At the HSE06 ΔSCF on r2SCAN geometries level, a Ga atom (neighbours O at 1.80, 1.83 and 1.84 Å; H at 1.66 Å; nearest metal Zn at 2.91 Å; 1.66 Å from the defect) at an O vacancy holding one H (charge +1; as H on metal; the missing O was bonded to 1 In, 1 Ga and 1 Zn; nearest metals Ga at 2.0 Å, Zn at 2.0 Å, In at 2.5 Å, Zn at 3.2 Å and In at 3.4 Å) in a-InGaZnO4 (remark: not checked against measurements; a learned potential made the glass; without the cell's charged background, about 0.2 eV higher per unit of positive charge) shows a core-level Ga 2p binding-energy shift (relative to its element's mean in the defect-free film) of -0.11 eV.
According to LAK ΔSCF on r2SCAN geometries, a Ga atom (with a share of the trapped electrons; neighbours O at 1.91, 2.03, 2.05 and 2.11 Å; nearest metal Ga at 2.41 Å; 4.09 Å from the defect) at interstitial H (charge -1; as a hydroxyl; nearest metals Ga at 2.5 Å, Ga at 2.6 Å, Ga at 2.6 Å, Ga at 2.7 Å and Ga at 3.0 Å) in a-Ga2O3 (remark: not checked against measurements; a learned potential made the glass; metals trap two of the electrons, and in HSE06 such forms are almost never as stable as charge +1; without the cell's charged background, about 0.2 eV higher per unit of positive charge) has a core-level Ga 2p binding-energy shift (relative to its element's mean in the defect-free film) of -0.43 eV.